[r2SCAN+SOC] Ti2GaN MAX phase, substitutional W on the Ti site (WTi), 1 in every 16 substituted: density of electronic states g(E) within roughly 0.4 eV on either side of the Fermi level = 0.416 states/eV per atom
[HSE] WMo11 (Immm), neutral Mo vacancy (VMo) (site 2 of 5), 24-atom supercell: density of electronic states g(E) within roughly 0.4 eV on either side of the Fermi level = 0.517 states/eV per atom
[HISS] Ti2Co3Al3 (P4mm), neutral Co vacancy (VCo) (next to 2 Al, 6 Co and 4 Ti), 32-atom supercell: density of electronic states g(E) within roughly 0.4 eV on either side of the Fermi level = 0.350 states/eV per atom
[r2SCAN+D3(BJ)] TaW3S7Te (P1), substitutional I on the S site (IS) (site 3 of 7), 1 in every 14 substituted: density of electronic states g(E) within roughly 0.4 eV on either side of the Fermi level = 0.174 states/eV per atom